InGaZnO4 (R3m), Cd substituting for Zn, 1 in 7 / SevenNet-0 (machine-learned potential) / substitution energy E_sub: 1.01 eV
PtPd2 (I4/mmm), (001) surface plane, 11.9 Å slab / MACE-MPA-0 (machine-learned potential) / surface energy γ: 1.68 J/m2